| compound | case | method | remark | energy relative to 0.75 rock-salt CaO + 0.25 rock-salt BaO [meV per formula unit] |
|---|---|---|---|---|
| Ba-substituted rocksalt CaO (4 Ba_Ca per 16-f.u. cell) | single quasi-random supercell, zero stress | HSE06 on r²SCAN+rVV10 geometries | not checked against measurements | 184.3 |